First-principles data

Calculations on Zn3STe2 (Cm) (+3% biaxial strain in the (010) plane) with PBE0@PBE yield a calculated lowest direct band-gap energy E_dir of 1.790 eV.